Computed values

## Ga2SeS [R3m], free-standing 2D crystal, 2 ML
r2SCAN+D3(BJ) results
computed electronic band gap: 2.10 eV

## Ta2V3CN4(110) surface [I4/mmm], film thickness 4.2 Å
DFT-PBEsol results
computed electronic band gap: 0.00 eV